Computed values

Formula & Space group & Case & Method & Remark & Result \\
\hline
alpha-Al$_2$O$_3$ & R$\bar{3}$c & gold atom occupying an aluminum lattice site, charge +2, no free-carrier scattering, 1e20 defects/cm³, averaged over directions & PBEsol (partly with r2SCAN force constants) + T-matrix and Boltzmann transport & the same calculation in r2SCAN missed its lab check on dopants that give free carriers; may not be converged in the phonon mesh & κ$_{lat}$ at 300 K with the defects modeled as pure mass disorder 25.7 W/(m K) \\
diamond (C) & - & oxygen substitutional, charge -2, no free-carrier scattering, 1e20 defects/cm³ & HSE06 (partly with r2SCAN force constants) + T-matrix and Boltzmann transport & the same calculation in r2SCAN missed its lab check on dopants that give free carriers; from a small supercell, whose images affect the defect strongly & phonon thermal conductivity at 300 K with mean free paths limited to 20 nm by boundary scattering 62.3 W/(m K); phonon thermal conductivity at 300 K with mean free paths limited to 100 nm by boundary scattering 162 W/(m K); phonon thermal conductivity at 300 K with mean free paths limited to 1000 nm by boundary scattering 319 W/(m K) \\
m-ZrO$_2$ & - & nitrogen atom occupying an oxygen lattice site, threefold O site, charge -1, no free-carrier scattering, 1e20 defects/cm³, averaged over directions & PBEsol (partly with r2SCAN force constants) + T-matrix and Boltzmann transport & the same calculation in r2SCAN missed its lab check on dopants that give free carriers; the host's anharmonic force constants fit less well than usual & κ$_{lat}$ at 300 K with the defects modeled as pure mass disorder 10.7 W/(m K) \\
beta-SiC & - & niobium atom occupying a carbon lattice site, charge +1, Nb relaxed off the site, no free-carrier scattering & HSE06 (partly with r2SCAN force constants) + T-matrix and Boltzmann transport & the same calculation in r2SCAN missed its lab check on dopants that give free carriers; the defect's scattering is probably a little low; may not be converged in the phonon mesh; rough, as it's largely extrapolated to long waves; from a small supercell, whose images affect the defect strongly & 300 K lattice thermal conductivity at a defect density of 1E21 cm-3 57.2 W/(m K) \\
ZnInGaO4 & R3m & Si on In's site, ordered model, charge +1, no free-carrier scattering, 1e20 defects/cm³, averaged over directions & HSE06 (partly with r2SCAN force constants) + T-matrix and Boltzmann transport & the same calculation in r2SCAN missed its lab check on dopants that give free carriers; the defect's scattering is probably a little low; the real, disordered material conducts heat much less well & phonon thermal conductivity at 300 K with defect-induced force-constant changes but no mass difference 23.4 W/(m K) \\
beta-Si$_3$N$_4$ & P6$_3$/m & iron atom occupying a silicon lattice site, charge -2, 4 unpaired electrons, no free-carrier scattering, averaged over directions & PBEsol (partly with r2SCAN force constants) + T-matrix and Boltzmann transport & the same calculation in r2SCAN missed its lab check on dopants that give free carriers; the defect's scattering is probably a little low; leaves out scattering by the defect's spin or reorientation; may not be converged in the phonon mesh; this method makes the pure crystal's conductivity far too high; sensitive to a small gap between the defect's levels & lattice thermal conductivity at 300 K for a defect concentration of 1 × 10¹⁷ cm⁻³ 162 W/(m K); 300 K lattice thermal conductivity at a defect density of 1E18 cm-3 157 W/(m K); lattice heat conductivity for 1 × 10¹⁹ defects per cubic centimeter at 300 K 123 W/(m K); κ$_L$ at 300 K with 1 × 10²⁰ defects/cm³ 58.5 W/(m K) \\
monoclinic HfO$_2$ & - & arsenic atom occupying a hafnium lattice site, charge -1, no free-carrier scattering, 1e20 defects/cm³, averaged over directions & r2SCAN + T-matrix and Boltzmann transport & this method missed its lab check on dopants that give free carriers; the defect's scattering is probably a little low; the host's anharmonic force constants fit less well than usual & phonon thermal conductivity at 300 K with defect-induced force-constant changes but no mass difference 11.4 W/(m K) \\
cubic GaP & - & oxygen atom occupying a phosphorus lattice site, charge -1, no free-carrier scattering, 1e20 defects/cm³ & r2SCAN + T-matrix and Boltzmann transport & this method missed its lab check on dopants that give free carriers & κ$_{lat}$ at 300 K with the defects modeled as pure mass disorder 99.6 W/(m K) \\
wurtzite AlN & P6$_3$mc & interstitial manganese atom, charge +1, no free-carrier scattering, 1e20 defects/cm³, averaged over directions & r2SCAN + T-matrix and Boltzmann transport & this method missed its lab check on dopants that give free carriers; the defect's scattering is probably a little low & phonon thermal conductivity at 300 K with mean free paths limited to 20 nm by boundary scattering 29.1 W/(m K); phonon thermal conductivity at 300 K with mean free paths limited to 100 nm by boundary scattering 63.3 W/(m K); phonon thermal conductivity at 300 K with mean free paths limited to 1000 nm by boundary scattering 115 W/(m K) \\
wurtzite GaN & - & barium atom occupying a gallium lattice site, charge -1, no free-carrier scattering, 1e20 defects/cm³, averaged over directions & r2SCAN + T-matrix and Boltzmann transport & this method missed its lab check on dopants that give free carriers; the defect's scattering is probably a little low & phonon thermal conductivity at 300 K with mean free paths limited to 20 nm by boundary scattering 15.4 W/(m K); phonon thermal conductivity at 300 K with mean free paths limited to 100 nm by boundary scattering 31.2 W/(m K); phonon thermal conductivity at 300 K with mean free paths limited to 1000 nm by boundary scattering 49.5 W/(m K) \\
cubic BN & - & interstitial nickel atom, neutral, 1e20 defects/cm³ & r2SCAN + T-matrix and Boltzmann transport & this method missed its lab check; rough, as a distortion around the defect is nearly unstable & phonon thermal conductivity at 300 K including only the defect's force-constant perturbation and not its mass 232 W/(m K) \\
zinc-blende GaAs & F-43m & P on Ga's site, charge +1, 1 unpaired electron, no free-carrier scattering, 1e20 defects/cm³ & HSE06 (partly with r2SCAN force constants) + T-matrix and Boltzmann transport & the same calculation in r2SCAN missed its lab check on dopants that give free carriers; leaves out scattering by the defect's spin or reorientation; from a small supercell, whose images affect the defect strongly & κ$_{lat}$ at 300 K with the defects modeled as pure mass disorder 41.1 W/(m K) \\
cubic BAs & F$\bar{4}$3m & titanium atom occupying a boron lattice site, neutral, 1 unpaired electron, Ti relaxed off the site, like an interstitial beside a vacancy & PBEsol (partly with r2SCAN force constants) + T-matrix and Boltzmann transport & the same calculation in r2SCAN missed its lab check; leaves out scattering by the defect's spin or reorientation; rough, as it's largely extrapolated to long waves; rough, as its electronic state depends on the k-points; sensitive to a small gap between the defect's levels & 300 K lattice thermal conductivity at a defect density of 1E21 cm-3 27.1 W/(m K) \\
wurtzite ZnO & P63mc & Ni on Zn's site, charge +1, 3 unpaired electrons, no free-carrier scattering, 1e20 defects/cm³, averaged over directions & HSE06 (partly with r2SCAN force constants) + T-matrix and Boltzmann transport & the same calculation in r2SCAN missed its lab check on dopants that give free carriers; the defect's scattering is probably a little low; leaves out scattering by the defect's spin or reorientation & phonon thermal conductivity at 300 K with mean free paths limited to 20 nm by boundary scattering 10.4 W/(m K); phonon thermal conductivity at 300 K with mean free paths limited to 100 nm by boundary scattering 20.7 W/(m K); phonon thermal conductivity at 300 K with mean free paths limited to 1000 nm by boundary scattering 35.8 W/(m K) \\
diamond-cubic Ge & Fd$\bar{3}$m & interstitial boron atom, charge +1, no free-carrier scattering, 1e20 defects/cm³ & r2SCAN + T-matrix and Boltzmann transport & this method missed its lab check on dopants that give free carriers & phonon thermal conductivity at 300 K with mean free paths limited to 20 nm by boundary scattering 6.26 W/(m K); phonon thermal conductivity at 300 K with mean free paths limited to 100 nm by boundary scattering 11.8 W/(m K); phonon thermal conductivity at 300 K with mean free paths limited to 1000 nm by boundary scattering 21.6 W/(m K) \\
bromellite (BeO) & - & germanium atom occupying a beryllium lattice site, charge +2, no free-carrier scattering, averaged over directions & PBEsol (partly with r2SCAN force constants) + T-matrix and Boltzmann transport & the same calculation in r2SCAN missed its lab check on dopants that give free carriers; the defect's scattering is probably a little low & lattice thermal conductivity at 300 K for a defect concentration of 1 × 10¹⁷ cm⁻³ 370 W/(m K); 300 K lattice thermal conductivity at a defect density of 1E18 cm-3 363 W/(m K); lattice heat conductivity for 1 × 10¹⁹ defects per cubic centimeter at 300 K 312 W/(m K); κ$_L$ at 300 K with 1 × 10²⁰ defects/cm³ 158 W/(m K); 300 K lattice thermal conductivity at a defect density of 1E21 cm-3 43.3 W/(m K) \\
β-Ga$_2$O$_3$ & C2/m & calcium atom occupying a gallium lattice site, octahedral Ga site, charge -1, no free-carrier scattering, 1e20 defects/cm³, averaged over directions & PBEsol (partly with r2SCAN force constants) + T-matrix and Boltzmann transport & the same calculation in r2SCAN missed its lab check on dopants that give free carriers & κ$_{lat}$ at 300 K with the defects modeled as pure mass disorder 16.7 W/(m K) \\
bixbyite In$_2$O$_3$ & Ia$\bar{3}$ & tungsten atom occupying an indium lattice site, C2-symmetric In site, charge +3, no free-carrier scattering, 1e20 defects/cm³ & r2SCAN + T-matrix and Boltzmann transport & this method missed its lab check on dopants that give free carriers; the defect's scattering is probably a little low & phonon thermal conductivity at 300 K with defect-induced force-constant changes but no mass difference 11.1 W/(m K) \\
zinc-blende InP & F$\bar{4}$3m & tin atom occupying a phosphorus lattice site, charge -1, no free-carrier scattering, 1e20 defects/cm³ & HSE06 (partly with r2SCAN force constants) + T-matrix and Boltzmann transport & the same calculation in r2SCAN missed its lab check on dopants that give free carriers; the defect's scattering is probably a little low & phonon thermal conductivity at 300 K with mean free paths limited to 20 nm by boundary scattering 3.85 W/(m K); phonon thermal conductivity at 300 K with mean free paths limited to 100 nm by boundary scattering 8.59 W/(m K); phonon thermal conductivity at 300 K with mean free paths limited to 1000 nm by boundary scattering 17.2 W/(m K) \\
zinc-blende ZnSe & F$\bar{4}$3m & tin atom occupying a zinc lattice site, charge +2, no free-carrier scattering, 1e20 defects/cm³ & PBEsol (partly with r2SCAN force constants) + T-matrix and Boltzmann transport & the same calculation in r2SCAN missed its lab check on dopants that give free carriers; the defect's scattering is probably a little low; the change in the bonds probably reaches beyond the atoms calculated & phonon thermal conductivity at 300 K with defect-induced force-constant changes but no mass difference 15.6 W/(m K) \\
zinc-blende CdTe & - & - & r2SCAN + Boltzmann transport (3- and 4-phonon and isotope scattering) & well above measurements, though those samples conduct poorly & phonon thermal conductivity at 300 K with mean free paths limited to 20 nm by boundary scattering 1.37 W/(m K); phonon thermal conductivity at 300 K with mean free paths limited to 100 nm by boundary scattering 2.62 W/(m K); phonon thermal conductivity at 300 K with mean free paths limited to 1000 nm by boundary scattering 4.64 W/(m K) \\
zinc-blende InAs & F-43m & interstitial Cu, charge +1, no free-carrier scattering, 1e20 defects/cm³ & HSE06 (partly with r2SCAN force constants) + T-matrix and Boltzmann transport & the same calculation in r2SCAN missed its lab check on dopants that give free carriers; the defect's scattering is probably a little low; rough, as an atom is too loosely held to be harmonic & phonon thermal conductivity at 300 K including only the defect's force-constant perturbation and not its mass 13.6 W/(m K) \\